- wurtzite GaN, Ca_Ga-Fe_Ga complex, charge +1, spin 5/2, about Cs symmetry, nucleus: Ca with 4 N at 2.20 to 2.31 Å, part of the defect, 3.2 Å from the atom with the most spin: PBEsol on HSE06 geometries (remark: the ground state is unsure; not a gapped ground state in this method) ⁴³Ca quadrupolar coupling constant C_Q -1.99 MHz, net spin within the atom's Voronoi cell 0.035 electrons
- w-AlN, C_N-Ca_Al complex, charge +1, spin 1/2, about Cs symmetry, nucleus: Ca with 3 N at 2.17 to 2.23 Å and 1 C at 2.31 Å, part of the defect, 2.23 Å from the atom with the most spin: r2SCAN on HSE06 geometries (remark: this charge is never the stable one; the sign means little, as η is near 1) ⁴³Ca quadrupolar coupling constant C_Q 4.83 MHz
- β-Ga₂O₃, Ca_Ga-Sn_Ga complex, charge +1, spin 1/2, on the Ga site with 6 O at a mean 2.00 Å and the Ga site with 6 O at a mean 2.00 Å, about C1 symmetry, nucleus: Ca with 6 O at 2.12 to 2.32 Å, part of the defect, 2.3 Å from the atom with the most spin: r2SCAN on HSE06 geometries ⁴³Ca quadrupolar coupling constant C_Q -3.87 MHz, net spin within the atom's Voronoi cell -0.002 electrons
- monoclinic HfO₂, Ca_Hf-Ta_Hf complex, charge 0, spin 1/2, about C1 symmetry, nucleus: Ca with 7 O at 2.25 to 2.37 Å, part of the defect, 2.35 Å from the atom with the most spin: r2SCAN on HSE06 geometries (remark: this charge is never the stable one) ⁴³Ca quadrupolar coupling constant C_Q -3.31 MHz, net spin within the atom's Voronoi cell 0.014 electrons